Task: estimate the rev-vdW-DF2 result for IrF6 on O-precovered Ir(211) (7.3 O/nm²) (supercell area of 1.09 nm²) (remark: the layer rearranges into a higher form than its reference, and a lower one may exist).
Answer: net Bader charge of the adsorbate -0.97 e, adsorption-induced work function change 0.78 eV and highest harmonic vibrational frequency of the adsorbate 652 cm-1

Task: estimate the HSE06 on r2SCAN geometries result for interstitial Rh in borosilicate glass at 4 B : 15 Si (energetically preferred site of each cell, arithmetic mean over cells) (remark: not checked against measurements; the glass is a bond-switching model).
Answer: (+/2+) level relative to the valence band maximum 1.31 eV, (0/+) level relative to the valence band maximum 4.25 eV and (-/0) level relative to the valence band maximum 5.33 eV

Q: What does DD-PBE0 on HSE06 geometries give for antisite Si on the C sublattice neighboring a vanadium-on-Si substitution in 4H-carborundum (P63mc) (4H polytype, charge -1, spin 1, on the quasi-cubic site of C and the quasi-cubic site of Si, about C3v symmetry, nucleus: Si with 3 C at 1.88 to 1.89 Å and 1 Si at 2.17 Å, 3.78 Å from the atom with the most spin, mean of 3 alike)?
A: The spin density integrated over the atom's Voronoi cell is 0.009 electrons.

Task: estimate the DD-PBE0 + transition-state theory with r2SCAN prefactors result for H_i in a-In-Ga-Zn-O (In:Ga:Zn = 1:2:1) (171-atom cell, configuration 1) (remark: a learned potential made the glass; the activation energy is too high, to judge by measurements).
Answer: base-10 logarithm of the defect diffusivity in cm²/s at 100 °C in the +1 charge state -18.8

Task: estimate the r2SCAN with half a core hole result for an O atom (of a hydroxyl; neighbours Zn at 2.03 Å (which has 3 O), In at 2.23 Å (6 O); H at 0.985 Å; 0.98 Å from the defect) at interstitial H (charge +1; as a hydroxyl; nearest metals Zn at 2.4 Å, In at 2.6 Å, Zn at 2.8 Å, Ga at 3.2 Å and Ga at 3.4 Å) in amorphous In-Ga-Zn oxide (In:Ga:Zn = 3:2:1) (remark: such values missed their lab check; a learned potential made the glass).
Answer: O K-edge absorption onset shift relative to the same atom without the defect 1.05 eV and defect-induced shift of the same atom's O K-edge absorption centroid 0.80 eV

Task: estimate the PBE0-D3(BJ)//ωB97X-D3(BJ) result for IrCl3 + (CH3)2NNH2 → Ir(CH3N(CH3)NH)Cl2 + HCl (protonolysis, gas phase) (remark: the same calculation in ωB97M-V missed its lab check on activation energies; strong spin-orbit coupling is left out).
Answer: activation enthalpy ΔH‡ at 298 K for the triplet pathway from isolated reactants -75.2 kJ mol⁻¹

Task: estimate the HSE06 on r2SCAN geometries result for Zn2SnO4 (P4122) with Si on 6.25% of the Zn sites (1.5×10²¹ cm⁻³) (periodic array of neutral dopants, site beside 4 O, at the undoped r2SCAN lattice, site symmetry 2, no spin-orbit coupling) (remark: this method missed its lab check; another form is close in energy, and other methods may prefer it).
Answer: calculated electron-induced band gap change in the pristine host (jellium model, equal carrier density) -0.282 eV, optical gap widening in a charged cell of the undoped host with as many extra electrons and a uniform positive background 1.789 eV, m*_opt (undoped host + jellium, same electron concentration) 0.537 m0 and unscreened plasma energy ħω_p of the undoped host at the same electron density in jellium 2.82 eV

Q: What does harmonic transition-state theory on rev-vdW-DF2 give for the conversion of adsorbed CH3CH2OH to adsorbed CH2CH2OH plus adsorbed hydrogen on Rh(111) covered beforehand by 1.3 hfac per nm² (1.57 nm² cell, hfac: hexafluoroacetylacetonate) (remark: this method missed its lab check on clean surfaces' barriers)?
A: The log10 k_fwd (s⁻¹) at 200 °C is 6.5, the log10 k_fwd (s⁻¹) at 300 °C is 7.5, the log10 k_fwd (s⁻¹) at 400 °C is 8.2 and the log10(k_rev/s⁻¹) at 300 °C, per site at unit coverages is 7.9.